Calculated properties

At the DFT (PBEsol) level, a Ni adatom on Pd(111) shows a distance to the nearest Pd atom (at its lowest site) of 2.38 Å, a height above the clean surface's outermost atom (at its lowest site) of 1.74 Å, a Bader charge (at its lowest site) of 0.29 e, a magnitude of its Hirshfeld spin moment (at its lowest site) of 1.07 μB and an energy in the hcp hollow less that in the fcc hollow of 0.010 eV.